According to DFT (r2SCAN), rhombohedral Sc₂Ti₂N₃ in R3̄m has a mass per unit volume of 4.57 g/cm3, an E_hull (compound itself excluded from the hull) of 46 meV/atom, an energy of cohesion of 6.37 eV/atom and a density of states at the Fermi level of 0.38 per eV per atom.

According to DFT (r2SCAN), BaZr5O11 in P21/c has a self-trapped hole level depth of 2.48 eV and a self-trapping energy EST of a hole of 1.031 eV.